Calculated properties

At the r2SCAN+rVV10 level, Ca2MgBi2 (Cmc2_1, no. 36) shows an elastic constant C11 of 87.2 GPa, an elastic constant C12 of 29.7 GPa, an elastic constant C13 of 24.5 GPa, an elastic constant C22 of 65.3 GPa, an elastic constant C23 of 20.5 GPa and an elastic constant C33 of 30.3 GPa.
At the DFT-r2SCAN level, IrPt3 (P4/nmm) shows an elastic constant C11 of 462 GPa, an elastic constant C12 of 197 GPa, an elastic constant C13 of 237 GPa, an elastic constant C33 of 387 GPa, an elastic constant C44 of 76.2 GPa and an elastic constant C66 of 77.3 GPa.